Q: What does r²SCAN+D3(BJ) give for tetragonal Ag2RbCsBr6 (I-4m2, no. 119) (remark: doubtful: it includes the strain energy of another functional's geometry)?
A: The energy of mixing from RbAgBr3 and CsAgBr3 in the I4/m structure is 0.755 meV/atom.